Task: estimate the LAK result for RhSb3 [Im-3].
Answer: isotropic modulus of rigidity 51.8 GPa, Young's modulus of a randomly oriented polycrystal 128 GPa, polycrystalline Poisson's ratio ν 0.233, elastic stiffness c11 159 GPa, elastic stiffness c12 40.3 GPa and elastic stiffness c13 40.3 GPa

Task: estimate the optB88-vdW result for Nd3Ni13B2 [P6/mmm].
Answer: E_form -0.40 eV atom⁻¹